Simulation summary

| formula | symmetry | theory | result |
|---|---|---|---|
| TiHfWC3 | Imm2 | mBEEF | formation energy -0.6 eV atom⁻¹ |
| Cr3N2 | R-3m | DFT-r2SCAN | density of electronic states g(E) within roughly 0.2 eV on either side of the Fermi level 0.679 states/eV per atom; degree of spin polarisation around EF 58.61 %; largest single-site spin moment (m_max) 2.472 μ_B |